| formula | space group | method | result |
|---|---|---|---|
| CaMgAg5 | I-4m2 | phonons alone in PBEsol, at 300 K | electron MFP at 300 K 20.4 nm |
| ThSe2 | Fm-3m | r²SCAN | α_V K_T (r2SCAN, 300 K) 2.44 MPa/K |